DFT results

r²SCAN run on Ir7Rh2La3 (R-3m, rhombohedral) finished: real part of the dielectric function at 633 nm = -6.2, Im(ε) at 633 nm = 35
r²SCAN run on Np2AsON (P3m1, trigonal) finished: electric field gradient Vzz at As = 2.94 ×10²¹ V/m², electric field gradient asymmetry η at the arsenic nucleus = 0.00, size of the As NMR quadrupolar coupling CQ = 22.1 MHz, highest ν_NQR(As) = 11.1 MHz, electric field gradient Vzz at O = -1.73 ×10²¹ V/m², electric field gradient asymmetry η at the oxygen nucleus = 0.00
r²SCAN run on ThCdCs2O4 (P2/m, monoclinic) finished: mean atomic volume = 19.6 Å^3/atom
r²SCAN with spin–orbit coupling run on PbSbSe2F (P4/nmm, tetragonal) finished: VB spin splitting = 0.00 meV, coefficient α of the SOC-induced valence-band spin splitting = 0.00 eV Å, spin-splitting energy ΔE (CB) = 0.00 meV, conduction-band spin-splitting constant α = 0.00 eV Å
r²SCAN run on Ag2Au3Zn3 (Immm) finished: (ρλ)_max (worst transport axis) = 10.3 ×10⁻¹⁶ Ω m²
r²SCAN run on Al6AgCu5 (P2/m, monoclinic) finished: real part of the dielectric function at 633 nm = -14, Im(ε) at 633 nm = 41
HSE run on Ho2CuB8O16 (Pbam) (remark: 4f levels left out) finished: calculated band-gap energy = 4.58 eV
r²SCAN run on Al5Ir6Nb (Immm, orthorhombic) finished: unscreened plasma frequency = 4.60 eV, Fermi velocity vF (rms) = 7.02 ×10⁵ m/s, ρ0λ product = 16.8 ×10⁻¹⁶ Ω m², lowest plasma frequency ωp = 2.21 eV, maximum plasma frequency = 7.13 eV, electrical resistivity times electron mean free path (ρ·λ) for transport along the best axis = 7.13 ×10⁻¹⁶ Ω m²